Computed values

AlFeMnSb (P2_1, No. 4), +1.5% uniaxial deformation along [001]
functional: PBE
total magnetic moment per atom: 0.84 μB per atom

VNa3Ge2O7 (P6_3/mmc, No. 194)
functional: r2SCAN
total magnetic moment per atom: 0.15 μB per atom

Ni2P2S3Se3 (R3, No. 146)
functional: HSE06
total magnetic moment per atom: 0.00 μB per atom

AuDyGe (P6_3mc, No. 186)
functional: PBEsol
total magnetic moment per atom: 1.59 μB per atom

Co2RhRu (P3m1, No. 156)
functional: PBEsol
remark: doubtful
total magnetic moment per atom: 0.75 μB per atom

Zr2MoTiSe8, sheet
functional: PBEsol
total magnetic moment per atom: 0.07 μB per atom

VMn2BiO7 (Cm, No. 8), (001) in-plane biaxial strain of +2%, no out-of-plane cell relaxation
functional: LAK
total magnetic moment per atom: 0.73 μB per atom

NiFeB2 (Amm2, No. 38)
functional: PBEsol
total magnetic moment per atom: 0.23 μB per atom

RhCo4Ni (P3m1), +2.25% uniaxial strain along [1-100], other dimensions held
functional: BLYP
total magnetic moment per atom: 1.31 μB per atom

GaAgCo (P3m1, No. 156), ferromagnetic
functional: PBE
total magnetic moment per atom: 0.38 μB per atom

oxygen-deficient perovskite Mn2Ca2O5 (Pbam, No. 55)
functional: r2SCAN
total magnetic moment per atom: 0.89 μB per atom

Ce2NAs (P3m1)
functional: PBE
total magnetic moment per atom: 0.50 μB per atom

Cr2Si (P-3m1, No. 164), biaxial ε∥ = -2.4%, (11-20) plane
functional: PBE
remark: doubtful
total magnetic moment per atom: 0.55 μB per atom

Co9Pt2Pd (P4/mmm)
functional: revTPSS
total magnetic moment per atom: 1.46 μB per atom

NiCrSe2 (P-3m1, No. 164)
functional: r2SCAN
total magnetic moment per atom: 0.50 μB per atom

CoCuAl2 (R3m), +3% biaxial strain in the (10-10) plane, other dimensions held
functional: PBE
total magnetic moment per atom: 0.29 μB per atom

PtPd2Fe (Pmmm, No. 47)
functional: r2SCAN+rVV10
total magnetic moment per atom: 1.06 μB per atom

K3PtFeO4 (Cmcm)
functional: r2SCAN
total magnetic moment per atom: 0.00 μB per atom

CrS2 (Fd-3m), +1.5% biaxial strain in the (001) plane
functional: PBEsol
total magnetic moment per atom: 0.67 μB per atom

CoS (P4/nmm), on the lattice of FeS
functional: PBE+D3(BJ)
total magnetic moment per atom: 0.19 μB per atom

VHf (P-6m2, No. 187)
functional: PBE
total magnetic moment per atom: 0.55 μB per atom

NiCoNa2O3 (C2/c, No. 15)
functional: r2SCAN
total magnetic moment per atom: 0.00 μB per atom

VAsCl (P3m1)
functional: PBE+D3(BJ)
total magnetic moment per atom: 0.07 μB per atom

nickel tantalate (NiTa2O6) (P-1, No. 2), biaxial ε∥ = +2%, (001) plane
functional: r2SCAN
total magnetic moment per atom: 0.22 μB per atom